First-principles data

r²SCAN predicts that orthorhombic CaMnO2 (space group Pmmn) (superlattice with 2/2 periodicity) has a mean distance from Mn to its 6 nearest neighbours of 2.268 Å.